Computed values

amorphous InGaZnO4 of low density (4.75 g/cm³), O atom (neighbours Zn at 1.92 Å (which has 4 O), In at 2.09 Å (4 O), In at 2.45 Å (6 O), In at 2.48 Å (5 O); 2.73 Å from the defect) at an O vacancy (charge +2; the missing O was bonded to 2 In and 1 Zn; nearest metals In at 2.2 Å, Zn at 2.3 Å, In at 2.4 Å, Ga at 3.2 Å and In at 3.5 Å) by HSE06 on r²SCAN geometries (remark: such values missed their lab check; a learned potential made the glass; includes a lasting rearrangement of the glass) → nuclear quadrupole coupling constant C_Q of ¹⁷O 6.47 MHz, asymmetry parameter η of the electric field gradient tensor 0.68